r²SCAN gives an In atom (bonded to 5 O; 3.62 Å from the defect) at an O vacancy (charge +2; the missing O was bonded to 1 In, 1 Ga and 1 Zn; nearest metals Ga at 1.7 Å, Zn at 2.4 Å, In at 2.9 Å, Zn at 3.1 Å and In at 3.6 Å) in a-InGaZnO4 model prepared by cooling at 270 K/ps (remark: not checked against measurements; a learned potential made the glass; the structure isn't a minimum in HSE06; without the cell's charged background, about 0.2 eV higher per unit of positive charge; with the core hole its sign may differ) an initial-state In 1s binding energy relative to the average for indium in the defect-free film of 0.39 eV and a defect-induced initial-state shift in the In 1s binding energy of the same atom of -0.01 eV.
r²SCAN gives an In atom (bonded to 4 O; to 5 O without the defect; 2.07 Å from the defect) at an O vacancy (charge 0; the missing O was bonded to 1 In, 1 Ga and 1 Zn; nearest metals Ga at 1.5 Å, Zn at 1.6 Å, In at 2.1 Å, In at 3.2 Å and In at 3.4 Å) in amorphous multicomponent oxide with In, Ga and Zn cations in a mole ratio of 4:2:3 (remark: not checked against measurements; a learned potential made the glass; with the core hole its sign may differ) an initial-state In 1s binding energy relative to the average for indium in the defect-free film of 0.35 eV and a defect-induced initial-state shift in the In 1s binding energy of the same atom of 0.60 eV.